crystalline Ag on amorphous HfSiO4
functional: r²SCAN
remark: a learned potential made the glass
Φm of the separated electrode: 4.495 eV
work per unit area to separate the interface without relaxation: 0.287 J m⁻²